AsMgPSn (space group Cc, #9) was studied in r2SCAN+rVV10, where its average Mg Bader charge equals 1.61 e, its average Sn Bader charge equals 0.95 e, its average As Bader charge equals -1.21 e and its average P Bader charge equals -1.35 e.
(H3O)LiSO4 (space group Pna21) was studied in r2SCAN, where its average Li Bader charge equals 0.91 e, its average H Bader charge equals 0.68 e, its average S Bader charge equals 4.10 e and its average O Bader charge equals -1.41 e.
MgSc2Zr (space group P4mm, #99) was studied in r2SCAN, where its average Sc Bader charge equals 0.58 e, its average Mg Bader charge equals 0.19 e and its average Zr Bader charge equals -1.35 e.
Cu2O4Pd (space group C2/m, #12) was studied in r2SCAN+U, where its average Cu Bader charge equals 1.21 e, its average Pd Bader charge equals 1.48 e and its average O Bader charge equals -0.98 e.
CdMgSSe (space group P3m1, #156) was studied in r2SCAN+rVV10, where its average Mg Bader charge equals 1.67 e, its average Cd Bader charge equals 0.83 e, its average Se Bader charge equals -1.02 e and its average S Bader charge equals -1.48 e.
FeH6N2O4P (space group P2_1/c, #14) was studied in r2SCAN+U, where its average Fe Bader charge equals 1.99 e, its average P Bader charge equals 3.88 e, its average O Bader charge equals -1.52 e, its average N Bader charge equals -1.22 e and its average H Bader charge equals 0.44 e.
Within r2SCAN, Cs3H7Mg2 (space group I4/mmm, #139) is found to have an average Cs Bader charge of 0.74 e, an average Mg Bader charge of 1.65 e and an average H Bader charge of -0.79 e.
Within r2SCAN, Ba2Rh3 (space group Fdd2, #43) is found to have an average Ba Bader charge of 1.13 e and an average Rh Bader charge of -0.75 e.
GeHoPd (space group Pmmn, #59) was studied in r2SCAN, where its average Ho Bader charge equals 1.64 e, its average Pd Bader charge equals -1.01 e and its average Ge Bader charge equals -0.63 e.
Within r2SCAN, Pt3ZnAl2 (space group P4/mmm) is found to have an average Pt Bader charge of -1.66 e, an average Zn Bader charge of 0.61 e and an average Al Bader charge of 2.19 e.
Within r2SCAN+U+rVV10, Ge2WF8 (space group P-1) is found to have an average Ge Bader charge of 1.56 e, an average W Bader charge of 2.75 e and an average F Bader charge of -0.73 e.
Within r2SCAN, B4CaCo4La (space group P4/mmm, #123) is found to have an average Ca Bader charge of 1.42 e, an average La Bader charge of 1.53 e, an average Co Bader charge of -0.16 e and an average B Bader charge of -0.58 e.
Within r2SCAN, CePtSn (space group Pnma, #62) is found to have an average Ce Bader charge of 1.53 e, an average Pt Bader charge of -1.56 e and an average Sn Bader charge of 0.03 e.
Cl6CuHgTl2 (space group C2/m, #12) was studied in r2SCAN+U+rVV10, where its average Tl Bader charge equals 0.78 e, its average Cu Bader charge equals 1.00 e, its average Hg Bader charge equals 0.91 e and its average Cl Bader charge equals -0.58 e.
Y2Pd4InAl (space group P-3m1) was studied in r2SCAN, where its average Y Bader charge equals 1.77 e, its average Pd Bader charge equals -1.28 e, its average In Bader charge equals 0.31 e and its average Al Bader charge equals 1.26 e.
Within r2SCAN+U, BaCuO2 (space group P63/mmc) is found to have an average Ba Bader charge of 1.61 e, an average Cu Bader charge of 0.75 e and an average O Bader charge of -1.18 e.
MoSi6Ta2 (space group C222, #21) was studied in r2SCAN, where its average Ta Bader charge equals 0.94 e, its average Mo Bader charge equals 0.28 e and its average Si Bader charge equals -0.36 e.
Within r2SCAN, CuIrS2 (space group P2/m, #10) is found to have an average Cu Bader charge of 0.51 e, an average Ir Bader charge of 0.56 e and an average S Bader charge of -0.54 e.
HfRhTi4 (space group C2/m, #12) was studied in r2SCAN, where its average Hf Bader charge equals 0.56 e, its average Ti Bader charge equals 0.51 e and its average Rh Bader charge equals -2.60 e.
Within r2SCAN+rVV10, AgAuSe4Sn2 (space group Fmm2, #42) is found to have an average Ag Bader charge of 0.34 e, an average Au Bader charge of 0.05 e, an average Sn Bader charge of 1.04 e and an average Se Bader charge of -0.62 e.
O11Te4Y2 (space group C2/c, #15) was studied in r2SCAN, where its average Y Bader charge equals 2.33 e, its average Te Bader charge equals 2.36 e and its average O Bader charge equals -1.28 e.
Within r2SCAN+rVV10, C12H10MnN2O6 (space group C2/c) is found to have an average N Bader charge of -1.35 e, an average H Bader charge of 0.32 e, an average Mn Bader charge of 1.59 e, an average C Bader charge of 0.47 e and an average O Bader charge of -1.28 e.
Within r2SCAN+rVV10, C12H6Cl2N4O5 (space group P-1, #2) is found to have an average C Bader charge of 0.15 e, an average H Bader charge of 0.13 e, an average O Bader charge of -0.48 e, an average N Bader charge of 0.07 e and an average Cl Bader charge of -0.20 e.
Ti5Si3O (space group P63/mcm) was studied in r2SCAN, where its average Ti Bader charge equals 1.29 e, its average Si Bader charge equals -1.68 e and its average O Bader charge equals -1.41 e.